Computed values

SrPt4B in P6/mmm, point defect Ir(Pt) (6-fold site), substitution level 1/24 by LDA -> DOS within ~0.4 eV of E_F 0.564 states/eV per atom
YNiCuZn in R3m by PBEsol -> DOS within ~0.4 eV of E_F 0.565 states/eV per atom
Y4InS2 in P21/m, point defect Ga(In), substitution level 1/4 by r2SCAN+SOC -> DOS within ~0.4 eV of E_F 0.586 states/eV per atom
Zr3Nb2MoN6 in P-6m2, W substituting for Nb, 1 in 8 by BEEF-vdW -> DOS within ~0.4 eV of E_F 0.446 states/eV per atom
La2SbSe in P4/mmm, point defect V(La)⁰ (next to 4 Sb and 2 Se), simulation box of 32 atoms by optB88-vdW (remark: doubtful) -> DOS within ~0.4 eV of E_F 0.405 states/eV per atom
Ga2Sn2Bi in I4/mmm, neutral Bi vacancy, 25-atom cell by PBEsol -> DOS within ~0.4 eV of E_F 0.498 states/eV per atom
Pd5AgSn3 in P63/mcm by r2SCAN -> DOS within ~0.4 eV of E_F 0.326 states/eV per atom
Ru2NiCuAl2 in P4mm by mBEEF -> DOS within ~0.4 eV of E_F 0.856 states/eV per atom
AgCuZn2 in I-4m2 by r2SCAN+SOC -> DOS within ~0.4 eV of E_F 0.219 states/eV per atom
iron disilicide (FeSi2) in P4/mmm by rev-vdW-DF2 -> DOS within ~0.4 eV of E_F 0.410 states/eV per atom
U3Cu4Ge4 in C2/m, point defect Ga(Ge) (6-fold site), substitution level 1/12 by PBEsol+SOC -> DOS within ~0.4 eV of E_F 1.508 states/eV per atom, net spin magnetization integrated over the cell 17.99 μB, largest single-site spin moment (m_max) 1.845 μB, magnitude of the largest atomic orbital magnetic moment 2.291 μB
TiRh3 in Pm-3m, point defect Bi(Ti), with 25% bismuth by MS2 -> DOS within ~0.4 eV of E_F 0.678 states/eV per atom
Cu2SbTe3 in Cc by r2SCAN -> DOS within ~0.4 eV of E_F 0.478 states/eV per atom
Ba2AgCu in Pmc21, point defect Sr(Ba) (next to 4 Ag and 3 Cu), substitution level 1/16 by HSE06 -> DOS within ~0.4 eV of E_F 0.575 states/eV per atom
Y5SnTe4 in I4/m by vdW-DF3-opt2 -> DOS within ~0.4 eV of E_F 0.486 states/eV per atom
HfRuGe in Cc by r2SCAN+SOC -> DOS within ~0.4 eV of E_F 0.347 states/eV per atom